DFT results

Q: What does r2SCAN give for CaAu2HfO4 (C2/c)?
A: The bulk modulus B_0 is 123 GPa.